Calculated properties

ZnCd3Te4 [P-43m] by DFT (PBE) => maximum phonon frequency at Γ (simulation cell) 154.5 1/cm, energy relative to the composition-weighted average of CdTe and ZnTe in their F-43m forms 6.784 meV/atom
Ca2OsH6 [Fm-3m] by MACE-MPA-0+D3(BJ) (machine-learned potential) => mean atomic volume 10.2 Å3/atom
Nb3Sb [P42/mmc], ε_biaxial = -1.6%, strain plane (001) by DFT (PBE) (remark: doubtful) => density of states within about 0.4 eV of the Fermi energy 0.573 states/eV per atom
boron nitride [P-6m2], free-standing 2D crystal, 3 ML by r2SCAN+rVV10 => electron affinity χ 1.02 eV [lab value: BN (cubic, F-43m): electron affinity -0.3 eV]